Crystal & Space group & Case & Method & Remark & Result \\
\hline
amorphous InGaZnO4 (a-InGaZnO4) & - & O atom (bonded to 2 Ga and 2 Zn; 3.90 Å from the defect) at an O vacancy holding one H (charge -1; as H on metal; the missing O was bonded to 2 Ga and 1 Zn; nearest metals Zn at 1.6 Å, Ga at 1.8 Å, Ga at 1.9 Å, Zn at 3.2 Å and In at 3.3 Å) & r2SCAN & such values missed their lab check; a learned potential made the glass; it may ionize in a larger cell; metals trap two of the electrons, and in HSE06 such forms are almost never as stable as charge +1 & NQCC C_Q for ¹⁷O -1.57 MHz; EFG tensor asymmetry 0.63 \\
clean (110) surface of molybdenum & - & reaction InCp → C5H4In* + H* (by C-H scission; InCp = (cyclopentadienyl)indium), slab cell with a surface area of 1.12 nm² & r²SCAN+rVV10 & - & d_TS(C–H) of the bond cleaved in the reaction 1.50 Å; lower bound on the imaginary frequency of the transition state 920 cm⁻¹ \\
ion-pair production in the gas phase (e + VOF2 → VOF⁺ + F⁻ + e) & - & - & CCSD(T)//ωB97X-D3(BJ) & not checked against measurements; some of this molecule's thresholds have a large triples correction & thermodynamic threshold energy at 0 K 11.12 eV \\
splitting of adsorbed SiBr3I into adsorbed SiBr2I and one bromine adatom on the silicon-terminated (10-11) plane of hexagonal MoSi2 & - & - & r²SCAN+rVV10//rev-vdW-DF2 & the same calculation in rev-vdW-DF2 missed its lab check; the surface itself rearranges & energy barrier for the surface reaction from the adsorbed initial state 0.61 eV; TS energy vs. gas-phase reactant -0.01 eV \\
Σ5 (001) twist grain boundary in fluorite CoSi2 & - & - & r2SCAN & not checked against measurements; may include another fault beside the boundary; a lower structure may exist & reversible work of separation into plain, relaxed crystal faces 3.90 J/m^2 \\
HfF4 bulk & C2/c & etch reaction HfF4(s) + CO(g) → HfF4(CO)(g) & ωB97M-V//r²SCAN+rVV10 & only r2SCAN+rVV10 has a lab check's verdict & overall reaction energy, normalised to the number of atoms removed 2.46 eV \\
gas-phase dissociative ionization e⁻ + GaMe(NMe3) → GaMe + NMe3⁺ + 2 e⁻ & - & - & CCSD(T)//ωB97X-D3(BJ) & not checked against measurements & thermodynamic threshold energy at 0 K 8.32 eV \\
polar orthorhombic (Pca21) ZrO2 with Ce on 6.25% of the cation sites & - & (111) thin film, in-plane biaxial strain -3%, one Zr30Ce2O64 quasirandom supercell, homogeneous ferroelectric switching along the polar/spacer layer-exchange path & r²SCAN+rVV10 & - & mean anion shift relative to the cation sublattice 0.575 Å; average effective charge carried by an anion during switching -1.97 e \\
pristine ruthenium (0001) substrate & - & O atom (bonded to H and S) of intact adsorbed MeSO3H, adsorbed at an areal density of 0.99/nm² & PBEsol ΔSCF on r²SCAN+rVV10 geometries & its lab check passed, but had no case like this; at best metastable, as a reacted form is lower & E_B(O 1s) (E_F = 0, calibrated to one experimental line) 533.49 eV \\
PF3* → PF2* + F* on Ir(111) & - & - & RPBE//rev-vdW-DF2 & - & energy barrier for the surface reaction from the adsorbed initial state 1.54 eV; TS energy vs. gas-phase reactant 0.21 eV \\
amorphous InZnO_x (In/Zn = 1/3) & - & O atom (bonded to 3 In and 1 Zn; 2.96 Å from the defect) at an O vacancy holding one H (charge +1; as H on metal; the missing O was bonded to 2 In and 2 Zn; nearest metals In at 2.1 Å, Zn at 2.2 Å, In at 2.5 Å, Zn at 2.7 Å and Zn at 2.7 Å) & HSE06 on r²SCAN geometries & such values missed their lab check; a learned potential made the glass & NQCC C_Q for ¹⁷O 2.66 MHz \\
anatase TiO2 & - & (101) film at 0% biaxial strain, space group I41/amd, the ideal anatase cell's axes, single domain at 0 K and fixed strain & r²SCAN+rVV10 with PBEsol's Born charges and ε∞ & this method missed its lab check & Tr(ε_static)/3 47.7; static dielectric constant perpendicular to the film 53.7; static k-value in the a direction 57.8; static ε_r along b 57.7; c-axis static κ 27.7 \\